With r²SCAN, we obtain for YZn12 on Ge(111) an interface energy of 0.66 J/m^2.

Calculations on NiSi2 on Si(001), with segregated P with r²SCAN yield an interface energy of 0.54 J/m^2.

Calculations on a ScPd3/Ge (110) Schottky contact with r²SCAN yield an interface energy of 0.24 J/m^2.

With r²SCAN, we obtain for a LaIr2/Ga2AsP (110) Schottky contact an interface energy of 0.05 J/m^2.

With r²SCAN, we obtain for a ZrGa2/β-Ga2O3 (001) Schottky contact an interface energy of -0.28 J/m^2.

With r²SCAN, we obtain for a V3B2/AlGaN2 (10-10) Schottky contact an interface energy of 2.23 J/m^2.

With r²SCAN, we obtain for a Re2P/β-Ga2O3 (001) Schottky contact an interface energy of 1.56 J/m^2.

Calculations on a Pt3Sn/AlGaAs2 (110) Schottky contact with r²SCAN yield an interface energy of 0.09 J/m^2.

Calculations on a Rh3Te2/6H-SiC (0001) Schottky contact with r²SCAN yield an interface energy of 0.73 J/m^2.

Calculations on WC on ZnO(10-10) with r²SCAN yield an interface energy of 2.81 J/m^2.

With r²SCAN, we obtain for a Zr3In/6H-SiC (0001) Schottky contact an interface energy of 0.40 J/m^2.

With r²SCAN, we obtain for an IrSi/Si (111) Schottky contact, with Mg segregated at the interface an interface energy of 0.56 J/m^2.

Calculations on a WB/AlSb (001) Schottky contact with r²SCAN yield an interface energy of 1.42 J/m^2.

With r²SCAN, we obtain for a Hf4CuSi4/c-BN (110) Schottky contact an interface energy of 2.71 J/m^2.

Calculations on a Mg3La/α-Ga2O3 (0001) Schottky contact with r²SCAN yield an interface energy of -5.84 J/m^2.

With r²SCAN, we obtain for a ZrN/H-terminated diamond (110) Schottky contact an interface energy of 0.67 J/m^2.

With r²SCAN, we obtain for HfGe2 on 4H-SiC(0001) an interface energy of 1.56 J/m^2.

Calculations on a La/diamond (111) Schottky contact with r²SCAN yield an interface energy of 2.09 J/m^2.

Calculations on a TaSi2/O-terminated diamond (111) Schottky contact with r²SCAN yield an interface energy of -2.87 J/m^2.

Calculations on a PtGe/InAlAs2 (001) Schottky contact with r²SCAN yield an interface energy of 0.73 J/m^2.

Calculations on a Cr3Ga/CdS (0001) Schottky contact with r²SCAN yield an interface energy of 1.17 J/m^2.

With r²SCAN, we obtain for a LaSi2/F-terminated diamond (111) Schottky contact an interface energy of -5.27 J/m^2.

Calculations on a ScCu/3C-SiC (110) Schottky contact with r²SCAN yield an interface energy of 1.08 J/m^2.

With r²SCAN, we obtain for a Be5Au/Si (001) Schottky contact an interface energy of 1.18 J/m^2.

Calculations on RhGe on Ge(111) with r²SCAN yield an interface energy of 0.75 J/m^2.

Calculations on a Ta/Ga2AsSb (110) Schottky contact with r²SCAN yield an interface energy of 0.73 J/m^2.

With r²SCAN, we obtain for a PdCoO2/CdTe (001) Schottky contact an interface energy of -1.12 J/m^2.

With r²SCAN, we obtain for a Zr3Fe/ZnO (000-1) Schottky contact an interface energy of -4.69 J/m^2.

Calculations on an Ag3Sn/CdS (0001) Schottky contact with r²SCAN yield an interface energy of 0.57 J/m^2.

Calculations on a CaAl2/Si (110) Schottky contact with r²SCAN yield an interface energy of 0.59 J/m^2.

Calculations on a Sc3In/AlGaN2 (000-1) Schottky contact with r²SCAN yield an interface energy of -3.23 J/m^2.

With r²SCAN, we obtain for an ErBi/InGaAs2 (001) Schottky contact an interface energy of -0.50 J/m^2.